Simulation summary

- Ga3ScO6 (space group Cm), under biaxial strain of +1% in the (001) plane: r²SCAN elastic strain energy 0.870 meV/atom, avg. in-plane stress (+ = tension) 1.719 GPa
- Y2O3 (yttrium oxide) (space group R-3c), at p = 2 GPa: HSE06@PBE calculated VBM–CBM gap 6.16 eV [observed: Y2O3 (Ia-3) at ambient pressure: band gap = 5.7 eV]
- CsCl-type ruthenium aluminide: r2SCAN+rVV10 density of electronic states g(E) within roughly 0.2 eV on either side of the Fermi level 0.753 states/eV per atom, Fermi-surface average of v_F 5.844 10⁵ m/s, direction-averaged Drude plasma frequency 8.038 eV, direction-averaged resistivity scaling figure of merit (ρ_0λ) 5.540 10⁻¹⁶ Ω m²
- Pt2HfSSe5, 2D slab, uniaxial ε = -2% along the shortest lattice translation: MACE-MPA-0 (machine-learned potential) elastic strain energy 3.126 meV/atom, 2D uniaxial stress σ (positive in tension) -1.309 N/m
- HfTe2 (hafnium ditelluride) (space group P-3m1), under uniaxial strain of +2.4% in the [0001] direction: DFT-LDA density of electronic states g(E) within roughly 0.2 eV on either side of the Fermi level 0.316 states/eV per atom, Fermi-surface average of v_F 5.537 10⁵ m/s, elastic strain energy 2.359 meV/atom, uniaxial tensile stress (negative in compression) 1.020 GPa
- BaYAs (space group I4/mmm), -2% biaxial strain in the (110) plane: GGA-PBE cell length a 4.437 Å, unit cell dimension c 17.23 Å, density ρ 5.900 g cm⁻³, ⟨d_NN⟩ 2.915 Å, shortest bond length from As to its first coordination sphere 2.828 Å, longest As–X distance (X = first-shell neighbor) 3.422 Å
- Zn3SSeTe (space group P3m1), under biaxial strain of -1.5% in the (0001) plane: GGA-PBE (remark: doubtful: the gap is so narrow that the bands may be inverted) hole eff. mass (directional harmonic avg.) 0.200 m₀
- Ti2TaWN4 (space group P3m1): MACE-MPA-0 (machine-learned potential) single-crystal elastic constant C44 76.62 GPa